First-principles data

As measured, UNi2In (Fm-3m) has a band gap of 0 eV (MnCu2Al type, a metal, no gap). Calculations on UNi2In (space group Fm-3m) with LDA+SOC yield a theoretical energy gap of 0.00 eV. Calculations on a (110) slab of Y5RhPd4 (space group P4/mmm) (9.8 Å film) with PBEsol yield a N(E) within ~0.2 eV of EF of 0.625 states/eV per atom. With r2SCAN, we obtain for Sr3Sn4Sb (space group I4/mcm) a N(E) within ~0.4 eV of EF of 0.464 states/eV per atom. With optB88-vdW, we obtain for a neutral N interstitial in ZrI3 (space group P-31m) (24-atom cell) a net spin magnetic moment per cell of 1 μB and a maximum site-projected spin moment of 0.294 μB. Calculations on the (100) surface of SrRuRhSi2 (space group I-4m2) (4.2 Å film) with LDA yield a N(E) within ~0.2 eV of EF of 0.708 states/eV per atom. Calculations on Cs5HF4 (space group I4/m) with r2SCAN+D3(BJ)-ATM+SOC (remark: doubtful) yield an electron band mass of 0.67 m0. With r2SCAN+D3(BJ), we obtain for ZrSnPtSe3Te3 (space group Cm) an E_form of -0.60 eV atom⁻¹. With HSE12s, we obtain for the (11-20) surface of HfNbInC (space group P-3m1) (8.1 Å film) a workfunction of 3.42 eV. Calculations on a (110) slab of Sc2NiIn2Sn4 (space group Cmmm) (12.4 Å film) with HSE06 yield a N(E) within ~0.2 eV of EF of 0.382 states/eV per atom. With GW (G₀W₀@r2SCAN), we obtain for RbAuF6 (space group R-3) a theoretical max. energy gap near EF of 6.764 eV and a theoretical occupied-unoccupied gap of 6.764 eV. With PBEsol, we obtain for CaAuMgZnGa (space group C2) a bulk modulus B of 58 GPa. Calculations on a (110) slab of ordered Hf0.5Zr0.5Ag (space group P4mm) (7.3 Å film) with PBEsol yield a surface energy γ of 1.75 J/m².